{"compound": "ordered W₀.₅Mo₀.₅SeTe", "space_group": "Pm", "system": "applied [100]–[010] shear of +5.4%", "method": "PBE+D3(BJ)", "mean distance to the nearest neighbour [Å]": 2.605, "shortest distance from Mo to its first shell of neighbours [Å]": 2.512, "longest distance from Mo to its first shell of neighbours [Å]": 2.920}
{"compound": "C₂FV₃", "space_group": "P4̄m2", "system": "+2.4% biaxial strain in (001), no Poisson relaxation", "method": "PBE", "mean distance to the nearest neighbour [Å]": 2.131, "shortest distance from V to its first shell of neighbours [Å]": 2.069, "longest distance from V to its first shell of neighbours [Å]": 2.269}
{"compound": "titanium mononitride", "system": "at the lattice parameters of ZrN", "method": "PBEsol", "mean distance to the nearest neighbour [Å]": 2.272, "mean distance from the Ti site to its 6 nearest neighbours [Å]": 2.272}
{"compound": "AlAsIn₂P₂", "space_group": "Imm2", "system": "at the lattice parameters of In₂GaP₂As", "method": "LDA", "mean distance to the nearest neighbour [Å]": 2.421, "mean distance from the Al site to its 4 nearest neighbours [Å]": 2.398}
{"compound": "germanium carbide", "system": "2D sheet, uniaxial strain εxx = -0.8%, x ∥ shortest lattice vector", "method": "PBEsol", "mean distance to the nearest neighbour [Å]": 1.861, "height between the outermost atoms [Å]": 0.000, "shortest distance from Ge to its first shell of neighbours [Å]": 1.861, "longest distance from Ge to its first shell of neighbours [Å]": 1.866, "transverse strain in the plane [%]": 0.277}
{"compound": "ScInGa2N4", "space_group": "Pm", "system": "+4.5% uniaxial strain along [100], other dimensions held", "method": "PBE", "mean distance to the nearest neighbour [Å]": 2.034, "shortest distance from Ga to its first shell of neighbours [Å]": 1.976, "longest distance from Ga to its first shell of neighbours [Å]": 2.068}
{"compound": "ScTaN2", "space_group": "P63/mmc", "system": "+4.5% shear strain between [0001] and [1-100]", "method": "PBEsol", "mean distance to the nearest neighbour [Å]": 2.157, "shortest distance from N to its first shell of neighbours [Å]": 2.146, "longest distance from N to its first shell of neighbours [Å]": 2.253}
{"compound": "ordered Hg₀.₅Zn₀.₅S₀.₅Se₀.₅", "space_group": "R3m", "system": "+2% strain along [0001], no Poisson relaxation", "method": "PBEsol", "mean distance to the nearest neighbour [Å]": 2.423, "shortest distance from Se to its first shell of neighbours [Å]": 2.486, "longest distance from Se to its first shell of neighbours [Å]": 2.654}
{"compound": "ordered Ge₀.₉Si₀.₁", "space_group": "I4̄m2", "system": "applied [100]–[001] shear of +1.5%", "method": "PBEsol", "mean distance to the nearest neighbour [Å]": 2.434, "shortest distance from Ge to its first shell of neighbours [Å]": 2.408, "longest distance from Ge to its first shell of neighbours [Å]": 2.463}
{"compound": "O₂S₂Sn₃Ti₃", "space_group": "C2", "system": "at the lattice parameters of Ti₃Ge₃S₂O₂", "method": "PBE", "mean distance to the nearest neighbour [Å]": 2.217, "mean distance from the Sn site to its first shell of neighbours [Å]": 2.700}
{"compound": "ordered Mg₀.₅Zn₀.₅PbSb₂", "space_group": "I4̄", "system": "at the lattice parameters of MgZnGe₂Sb₄", "method": "PBEsol", "mean distance to the nearest neighbour [Å]": 2.597, "mean distance from the Pb site to its 4 nearest neighbours [Å]": 2.792}
{"compound": "Ga5SbP6", "space_group": "P3m1", "system": "on the lattice of Ga5AlP6", "method": "PBEsol", "mean distance to the nearest neighbour [Å]": 2.321, "mean distance from the Sb site to its 4 nearest neighbours [Å]": 2.632}
{"compound": "SbFeO3", "space_group": "R3c", "system": "+0.75% shear strain between [11-20] and [0001]", "method": "PBEsol", "mean distance to the nearest neighbour [Å]": 1.953, "shortest distance from O to its first shell of neighbours [Å]": 1.919, "longest distance from O to its first shell of neighbours [Å]": 2.156}
{"compound": "BiCuInNi₂", "space_group": "P3m1", "system": "at the lattice parameters of Ni₂AuInBi", "method": "PBEsol", "mean distance to the nearest neighbour [Å]": 2.563, "mean distance from the Cu site to its 12 nearest neighbours [Å]": 2.857}
{"compound": "Ge5STe4", "space_group": "Cm", "system": "+2.4% biaxial strain in the (001) plane, other dimensions held", "method": "r2SCAN", "mean distance to the nearest neighbour [Å]": 2.704, "shortest distance from Te to its first shell of neighbours [Å]": 2.795, "longest distance from Te to its first shell of neighbours [Å]": 3.457}
{"compound": "BiSbTe₃", "system": "2D sheet, in-plane εxx = εyy = +1.5%", "method": "PBEsol", "mean distance to the nearest neighbour [Å]": 3.035, "height between the outermost atoms [Å]": 7.350, "shortest distance from Bi to its first shell of neighbours [Å]": 3.057, "longest distance from Bi to its first shell of neighbours [Å]": 3.217}
{"compound": "AgCo", "space_group": "P6̄m2", "system": "-3% strain along [112̄0], no Poisson relaxation", "method": "PBE", "mean distance to the nearest neighbour [Å]": 2.628, "shortest distance from Co to its first shell of neighbours [Å]": 2.628, "longest distance from Co to its first shell of neighbours [Å]": 2.772}
{"compound": "PdRuFe4", "space_group": "Cmme", "system": "+2.4% biaxial strain in the (001) plane, other dimensions held", "method": "PBE", "mean distance to the nearest neighbour [Å]": 2.502, "shortest distance from Pd to its first shell of neighbours [Å]": 2.647, "longest distance from Pd to its first shell of neighbours [Å]": 3.108}
{"compound": "LaLiO₇V₂", "space_group": "I4̄m2", "system": "+3% strain along [110], no Poisson relaxation", "method": "r2SCAN", "mean distance to the nearest neighbour [Å]": 1.915, "shortest distance from La to its first shell of neighbours [Å]": 2.595, "longest distance from La to its first shell of neighbours [Å]": 2.672}
{"compound": "LaTh", "space_group": "Pm3̄m", "system": "at the lattice parameters of ThDy", "method": "PBEsol", "mean distance to the nearest neighbour [Å]": 3.376, "mean distance from the La site to its 8 nearest neighbours [Å]": 3.376}
{"compound": "Sc2TaNbRu4Si4", "space_group": "Pm", "system": "+2.25% shear strain between [001] and [100]", "method": "PBE", "mean distance to the nearest neighbour [Å]": 2.534, "shortest distance from Ta to its first shell of neighbours [Å]": 2.737, "longest distance from Ta to its first shell of neighbours [Å]": 3.588}
{"compound": "CuLi₂NaO₂", "space_group": "I4mm", "system": "+3% biaxial strain in (001), no Poisson relaxation", "method": "PBEsol", "mean distance to the nearest neighbour [Å]": 1.949, "shortest distance from Cu to its first shell of neighbours [Å]": 1.800, "longest distance from Cu to its first shell of neighbours [Å]": 1.816}